Calculated properties

Within transition-state theory on rev-vdW-DF2//r2SCAN+rVV10 (no better than guessing on published processes), the initial uptake of Mo(CO)6 after the inhibitor hexafluoroacetylacetone (enol) (100 Pa; a layer with a one-molecule gap in each cell wherever it stays) on uncovered Mo(110) vs. NH₂/NH-terminated amorphous Si₃N₄ (4.3 and 4.3 per nm² respectively) (precursor at 10 Pa) (remark: this method missed its lab check on sticking probabilities; first steps on ideal surfaces, not a film's selectivity; one patch of a glass that a learned potential made; the slab has a lower form; this approach missed its lab check on selectivity; uptake on Mo(110) is rough) is found to have a log10[uptake rate on Mo(110) / uptake rate on Si₃N₄] at 150 °C of 12.9, a log10[uptake rate on Mo(110) / uptake rate on Si₃N₄] at 250 °C of 10.0 and a log10[uptake rate on Mo(110) / uptake rate on Si₃N₄] at 350 °C of 8.0.